{"formula": "Sc2Pd", "sg": "Fd-3m", "case": "Co substituting for Pd, 1 in 8", "xc": "HSE06", "calculated ε(lowest unoccupied) − ε(highest occupied) [eV]": 0.000}
{"formula": "SiGe", "sg": "No. 5", "case": "point defect V_Ge[0] (site 3 of 3), 30-atom cell", "xc": "r2SCAN", "calculated ε(lowest unoccupied) − ε(highest occupied) [eV]": 0.000}
{"formula": "Mo3S4", "sg": "No. 148", "case": "point defect B_S (4-fold site), 1 in 16", "xc": "optB88-vdW", "calculated ε(lowest unoccupied) − ε(highest occupied) [eV]": 0.000}
{"formula": "α-CuInSe2", "case": "point defect S_Se, 1 in 16", "xc": "r2SCAN", "calculated ε(lowest unoccupied) − ε(highest occupied) [eV]": 0.056}
{"formula": "β-HgS", "sg": "No. 216", "case": "point defect Pb_Hg, 12.5% Pb", "xc": "SCAN+rVV10", "calculated ε(lowest unoccupied) − ε(highest occupied) [eV]": 0.000}
{"formula": "CuGeO3", "case": "point defect Cr_Cu in a sheet, 1 in 6", "xc": "HSE06", "calculated ε(lowest unoccupied) − ε(highest occupied) [eV]": 0.421, "total spin moment ms of the cell [μB]": 9}
{"formula": "Ag2CdSnS4", "sg": "No. 6", "case": "point defect V_Ag[0] (site 1 of 2), 32-atom cell", "xc": "optB86b-vdW", "calculated ε(lowest unoccupied) − ε(highest occupied) [eV]": 0.000}
{"formula": "SC16 GaAs", "sg": "Pa-3", "case": "W substituting for Ga, 1 in 16", "xc": "r2SCAN", "remark": "doubtful: the moment doesn't fit the electron count, so bands are partly filled on this k-mesh", "calculated ε(lowest unoccupied) − ε(highest occupied) [eV]": 0.000}
{"formula": "Ge5S2SeTe2", "sg": "No. 8", "xc": "HSE06", "calculated ε(lowest unoccupied) − ε(highest occupied) [eV]": 0.072}
{"formula": "monoclinic double perovskite Sr2CoWO6", "case": "vanadium incorporated on the W sublattice, 1 in 4", "xc": "HSE06", "calculated ε(lowest unoccupied) − ε(highest occupied) [eV]": 1.114, "total spin moment ms of the cell [μB]": 13, "maximum atom-resolved spin moment [μB]": 3.171}
{"formula": "Rb2CoI4", "sg": "No. 11", "case": "point defect Co_i[0], 28-atom cell", "xc": "CAM-B3LYP", "calculated ε(lowest unoccupied) − ε(highest occupied) [eV]": 3.839, "total spin moment ms of the cell [μB]": 13, "maximum atom-resolved spin moment [μB]": 2.583}
{"formula": "Sb4Te3", "sg": "No. 166", "case": "point defect Ru_Sb (6-fold site), 1 in 16", "xc": "LDA", "calculated ε(lowest unoccupied) − ε(highest occupied) [eV]": 0.000}
{"formula": "LaAgInGa", "sg": "No. 216", "case": "point defect Cd_In, 25% Cd", "xc": "HSE12", "calculated ε(lowest unoccupied) − ε(highest occupied) [eV]": 0.000, "maximum atom-resolved spin moment [μB]": 0.157}
{"formula": "Ca3Ag3As2Sb", "sg": "No. 157", "case": "point defect Ag_As[0], 27-atom cell", "xc": "r2SCAN", "calculated ε(lowest unoccupied) − ε(highest occupied) [eV]": 0.000}
{"formula": "B20 RuGe", "sg": "P213", "case": "Se substituting for Ru, 1 in 16", "xc": "HSE06", "calculated ε(lowest unoccupied) − ε(highest occupied) [eV]": 0.000, "total spin moment ms of the cell [μB]": 2, "maximum atom-resolved spin moment [μB]": 0.331}
{"formula": "In2Ga2AsSb3", "sg": "Pm", "case": "Te substituting for Sb (site 3 of 3), 1 in 12", "xc": "HSE06", "calculated ε(lowest unoccupied) − ε(highest occupied) [eV]": 0.000}